Simulation summary

- Ca$_{3}$CuIn$_{3}$Si$_{2}$ (P$\bar{6}$2m): DFT (r2SCAN) electric field gradient (EFG) V$_{zz}$ at calcium nuclei -0.93 ×10²¹ V/m², electric field gradient asymmetry η at the calcium nucleus 0.55, unsigned quadrupole coupling constant (QCC) of Ca 0.913 MHz, position of the highest-frequency peak in the calcium NQR spectrum 0.190 MHz, electric field gradient (EFG) V$_{zz}$ at copper nuclei 1.07 ×10²¹ V/m², electric field gradient asymmetry η at the copper nucleus 0.00
- Ba7CuFe6F34 (C2/m): r2SCAN+U electric field gradient (EFG) V$_{zz}$ at copper nuclei 22.8 ×10²¹ V/m², electric field gradient asymmetry η at the copper nucleus 0.03, unsigned quadrupole coupling constant (QCC) of Cu 121 MHz, position of the highest-frequency peak in the copper NQR spectrum 60.6 MHz
- NpSn$_{3}$ (Pm$\bar{3}$m): DFT (r2SCAN) electric field gradient (EFG) V$_{zz}$ at tin nuclei 17.8 ×10²¹ V/m², electric field gradient asymmetry η at the tin nucleus 0.15
- CrCo$_{2}$ZnN (P4/mmm): DFT (r2SCAN) electric field gradient (EFG) V$_{zz}$ at chromium nuclei -6.48 ×10²¹ V/m², electric field gradient asymmetry η at the chromium nucleus 0.00, unsigned quadrupole coupling constant (QCC) of Cr 23.5 MHz, position of the highest-frequency peak in the chromium NQR spectrum 11.7 MHz, electric field gradient (EFG) V$_{zz}$ at cobalt nuclei -3.67 ×10²¹ V/m², electric field gradient asymmetry η at the cobalt nucleus 0.05
- SrCaIrO$_{6}$ (P$\bar{3}$1c): DFT (r2SCAN) electric field gradient (EFG) V$_{zz}$ at strontium nuclei -0.23 ×10²¹ V/m², electric field gradient asymmetry η at the strontium nucleus 0.00, unsigned quadrupole coupling constant (QCC) of Sr 1.70 MHz, position of the highest-frequency peak in the strontium NQR spectrum 0.283 MHz, electric field gradient (EFG) V$_{zz}$ at calcium nuclei 1.67 ×10²¹ V/m², electric field gradient asymmetry η at the calcium nucleus 0.00
- FrCuMgSe$_{2}$ (Cmme): r2SCAN+rVV10 electric field gradient (EFG) V$_{zz}$ at francium nuclei 6.22 ×10²¹ V/m², electric field gradient asymmetry η at the francium nucleus 0.77, electric field gradient (EFG) V$_{zz}$ at copper nuclei -9.57 ×10²¹ V/m², electric field gradient asymmetry η at the copper nucleus 0.37, unsigned quadrupole coupling constant (QCC) of Cu 50.9 MHz, position of the highest-frequency peak in the copper NQR spectrum 26.0 MHz
- ScZr$_{2}$Ru (Imm2): DFT (r2SCAN) electric field gradient (EFG) V$_{zz}$ at scandium nuclei 3.27 ×10²¹ V/m², electric field gradient asymmetry η at the scandium nucleus 0.19, unsigned quadrupole coupling constant (QCC) of Sc 17.4 MHz, position of the highest-frequency peak in the scandium NQR spectrum 3.72 MHz, electric field gradient (EFG) V$_{zz}$ at ruthenium nuclei -6.19 ×10²¹ V/m², electric field gradient asymmetry η at the ruthenium nucleus 0.62
- SrLa$_{2}$Se$_{4}$ (Fd$\bar{3}$m): r2SCAN+rVV10 electric field gradient (EFG) V$_{zz}$ at strontium nuclei 0.00 ×10²¹ V/m², electric field gradient (EFG) V$_{zz}$ at lanthanum nuclei -4.54 ×10²¹ V/m², electric field gradient asymmetry η at the lanthanum nucleus 0.00, unsigned quadrupole coupling constant (QCC) of La 22.6 MHz, position of the highest-frequency peak in the lanthanum NQR spectrum 4.85 MHz, electric field gradient (EFG) V$_{zz}$ at selenium nuclei -0.66 ×10²¹ V/m²
- SrAuIn (P$\bar{6}$m2): DFT (r2SCAN) electric field gradient (EFG) V$_{zz}$ at strontium nuclei -1.54 ×10²¹ V/m², electric field gradient asymmetry η at the strontium nucleus 0.00, unsigned quadrupole coupling constant (QCC) of Sr 11.4 MHz, position of the highest-frequency peak in the strontium NQR spectrum 1.90 MHz, electric field gradient (EFG) V$_{zz}$ at indium nuclei 16.9 ×10²¹ V/m², electric field gradient asymmetry η at the indium nucleus 0.00
- KMnPuCl$_{6}$ (P$\bar{3}$1c): r2SCAN+U electric field gradient (EFG) V$_{zz}$ at potassium nuclei -0.33 ×10²¹ V/m², electric field gradient asymmetry η at the potassium nucleus 0.26, unsigned quadrupole coupling constant (QCC) of K 0.488 MHz, position of the highest-frequency peak in the potassium NQR spectrum 0.247 MHz, electric field gradient (EFG) V$_{zz}$ at manganese nuclei -0.152 ×10²¹ V/m², electric field gradient asymmetry η at the manganese nucleus 0.62
- Cs2La2ZrSe6 (C2/m): r2SCAN+rVV10 electric field gradient (EFG) V$_{zz}$ at cesium nuclei -10.2 ×10²¹ V/m², electric field gradient asymmetry η at the cesium nucleus 0.20, unsigned quadrupole coupling constant (QCC) of Cs 0.846 MHz, position of the highest-frequency peak in the cesium NQR spectrum 0.181 MHz, electric field gradient (EFG) V$_{zz}$ at lanthanum nuclei 4.90 ×10²¹ V/m², electric field gradient asymmetry η at the lanthanum nucleus 0.02
- Sr$_{2}$Pt$_{2}$Bi$_{3}$ (C2/m): r2SCAN+rVV10 electric field gradient (EFG) V$_{zz}$ at strontium nuclei 4.86 ×10²¹ V/m², electric field gradient asymmetry η at the strontium nucleus 0.79, unsigned quadrupole coupling constant (QCC) of Sr 35.9 MHz, position of the highest-frequency peak in the strontium NQR spectrum 5.67 MHz
- La$_{3}$Co$_{4}$Ni$_{2}$ (C2/m): DFT (r2SCAN) electric field gradient (EFG) V$_{zz}$ at nickel nuclei -3.05 ×10²¹ V/m², electric field gradient asymmetry η at the nickel nucleus 0.23, unsigned quadrupole coupling constant (QCC) of Ni 12.0 MHz, position of the highest-frequency peak in the nickel NQR spectrum 6.03 MHz
- Ba$_{2}$Ru$_{3}$O$_{8}$ (C2/m): DFT (r2SCAN) electric field gradient (EFG) V$_{zz}$ at barium nuclei -14.1 ×10²¹ V/m², electric field gradient asymmetry η at the barium nucleus 0.62, unsigned quadrupole coupling constant (QCC) of Ba 80.3 MHz, position of the highest-frequency peak in the barium NQR spectrum 42.6 MHz
- GdBiV$_{2}$O$_{8}$ (I$\bar{4}$m2): DFT (r2SCAN) electric field gradient (EFG) V$_{zz}$ at gadolinium nuclei 5.00 ×10²¹ V/m², electric field gradient asymmetry η at the gadolinium nucleus 0.00, unsigned quadrupole coupling constant (QCC) of Gd 154 MHz, position of the highest-frequency peak in the gadolinium NQR spectrum 76.8 MHz, electric field gradient (EFG) V$_{zz}$ at bismuth nuclei 9.74 ×10²¹ V/m², electric field gradient asymmetry η at the bismuth nucleus 0.00
- FeBr3 (R-3): r2SCAN+U+rVV10 electric field gradient (EFG) V$_{zz}$ at iron nuclei -0.21 ×10²¹ V/m², electric field gradient asymmetry η at the iron nucleus 0.00, electric field gradient (EFG) V$_{zz}$ at bromine nuclei -24.2 ×10²¹ V/m², electric field gradient asymmetry η at the bromine nucleus 0.24, unsigned quadrupole coupling constant (QCC) of Br 181 MHz, position of the highest-frequency peak in the bromine NQR spectrum 91.2 MHz
- YPdGa$_{4}$ (Cmcm): DFT (r2SCAN) electric field gradient (EFG) V$_{zz}$ at yttrium nuclei 4.59 ×10²¹ V/m², electric field gradient asymmetry η at the yttrium nucleus 0.33, electric field gradient (EFG) V$_{zz}$ at palladium nuclei 2.32 ×10²¹ V/m², electric field gradient asymmetry η at the palladium nucleus 0.58, unsigned quadrupole coupling constant (QCC) of Pd 37.0 MHz, position of the highest-frequency peak in the palladium NQR spectrum 10.5 MHz
- Fr$_{3}$TeF$_{8}$ (I$\bar{4}$2m): DFT (r2SCAN) electric field gradient (EFG) V$_{zz}$ at tellurium nuclei -2.87 ×10²¹ V/m², electric field gradient asymmetry η at the tellurium nucleus 0.00
- BaPdInGe$_{2}$ (I4mm): DFT (r2SCAN) electric field gradient (EFG) V$_{zz}$ at barium nuclei 1.21 ×10²¹ V/m², electric field gradient asymmetry η at the barium nucleus 0.00, unsigned quadrupole coupling constant (QCC) of Ba 6.90 MHz, position of the highest-frequency peak in the barium NQR spectrum 3.45 MHz, electric field gradient (EFG) V$_{zz}$ at palladium nuclei -0.79 ×10²¹ V/m², electric field gradient asymmetry η at the palladium nucleus 0.00
- Y$_{3}$RuSi$_{3}$ (Pnma): DFT (r2SCAN) electric field gradient (EFG) V$_{zz}$ at ruthenium nuclei -1.72 ×10²¹ V/m², electric field gradient asymmetry η at the ruthenium nucleus 0.82, unsigned quadrupole coupling constant (QCC) of Ru 19.1 MHz, position of the highest-frequency peak in the ruthenium NQR spectrum 5.20 MHz
- (NH$_{4}$)$_{2}$ZnF$_{4}$ (P2$_{1}$/c): r2SCAN+rVV10 electric field gradient (EFG) V$_{zz}$ at nitrogen nuclei 0.40 ×10²¹ V/m², electric field gradient asymmetry η at the nitrogen nucleus 0.96, unsigned quadrupole coupling constant (QCC) of N 0.197 MHz, position of the highest-frequency peak in the nitrogen NQR spectrum 0.195 MHz, electric field gradient (EFG) V$_{zz}$ at zinc nuclei -1.44 ×10²¹ V/m², electric field gradient asymmetry η at the zinc nucleus 0.33
- AgMnV2O7 (C2): r2SCAN+U electric field gradient (EFG) V$_{zz}$ at silver nuclei 10.8 ×10²¹ V/m², electric field gradient asymmetry η at the silver nucleus 0.34, electric field gradient (EFG) V$_{zz}$ at manganese nuclei -3.93 ×10²¹ V/m², electric field gradient asymmetry η at the manganese nucleus 0.13, unsigned quadrupole coupling constant (QCC) of Mn 31.4 MHz, position of the highest-frequency peak in the manganese NQR spectrum 9.38 MHz
- TiRhIn5 (P4/mmm): DFT (r2SCAN) electric field gradient (EFG) V$_{zz}$ at titanium nuclei -1.43 ×10²¹ V/m², electric field gradient asymmetry η at the titanium nucleus 0.00, unsigned quadrupole coupling constant (QCC) of Ti 8.55 MHz, position of the highest-frequency peak in the titanium NQR spectrum 1.83 MHz, electric field gradient (EFG) V$_{zz}$ at rhodium nuclei 0.63 ×10²¹ V/m², electric field gradient asymmetry η at the rhodium nucleus 0.00
- selenate jarosite KFe$_{3}$(SeO$_{4}$)$_{2}$(OH)$_{6}$: r2SCAN+U electric field gradient (EFG) V$_{zz}$ at potassium nuclei -0.53 ×10²¹ V/m², electric field gradient asymmetry η at the potassium nucleus 0.04, unsigned quadrupole coupling constant (QCC) of K 0.779 MHz, position of the highest-frequency peak in the potassium NQR spectrum 0.390 MHz, electric field gradient (EFG) V$_{zz}$ at iron nuclei 6.26 ×10²¹ V/m², electric field gradient asymmetry η at the iron nucleus 0.24